First-principles data

compound, system, functional, remark, E_seg at the most stable site vs. the same site type in bulk NiAl (negative if bound) [eV]
Σ9(221)[1-10] STGB in CsCl-type NiAl with Mo substituted for Ni, 1.35 solute atoms/nm², r²SCAN, not checked against measurements; a lower structure may exist, -0.51